DFT results

monoclinic Mg₄Al₃Ge₄ [C2/m] was studied in PBEsol, where its V/N equals 18.7 Å^3/atom.
cubic ZrB₁₂ [Fm3̄m] was studied in r2SCAN, where its crystallographic density D_x equals 3.63 g/cc, its E_compound − E_competing phases equals 17 meV/atom, its cohesive energy (E_coh) equals 6.38 eV per atom and its density of states at the Fermi level equals 0.10 per eV per atom. As measured, it has a density of 3.63 g/cm³ (cubic).
Within PET-MAD, alpha-ThSi2-type LaSi2 [I41/amd] is found to have an isochoric thermal pressure coefficient γ_V (ML potential, 300 K) of 3.24 MPa/K.
Within PBEsol, rhombohedral PbZrO₃ [R3c] is found to have a theoretical band-gap energy of 2.95 eV.
Within r2SCAN+rVV10, orthorhombic Au₂BrF [Cmm2] (remark: without LO-TO splitting) is found to have a top zone-centre optical mode of 398 cm-1.
CaBi2O2F [P-3m1] was studied in r2SCAN+rVV10, where its formation energy from the elements equals -2.10 eV per atom.
Within r2SCAN, cubic Fe₇GaN₈ [F4̄3m] is found to have a formation energy from the elements of -0.18 eV per atom.
Li5Ir2PdPt2 [Amm2] was studied in r2SCAN+rVV10, where its formation energy from the elements equals -0.37 eV per atom.